Q: What does hybrid DFT (HSE06) give for a Fe-for-Si substitution (Fe_Si) in thortveitite-type In2Si2O7 (on 1 of 8 sublattice sites)?
A: The theoretical widest gap in the density of states around E_F is 2.351 eV, the theoretical HOMO-LUMO gap is 2.351 eV, the M_tot per cell is 4 Bohr magnetons and the max. atomic spin moment m_s is 3.169 Bohr magnetons.

Q: What does SOGGA11 give for Cd4S3Te (R3m)?
A: The theoretical widest gap in the density of states around E_F is 0.926 eV and the theoretical HOMO-LUMO gap is 0.926 eV.